crystal; system; theory; remark; vacuum level at the polarization's positive face minus that at its negative face [eV]
a free-standing (001) film of 6 cation layers cut from polar orthorhombic (Pca21) Hf0.5Zr0.5O2; polar axis c, Hf and Zr in alternate planes, at -1.5% biaxial strain, with 1 × (OH⁻ added on the positive face and H⁺ added on the negative face) per 26 Å² cell; r²SCAN+rVV10; "not checked against measurements; sensitive to the arrangement of H"; -0.46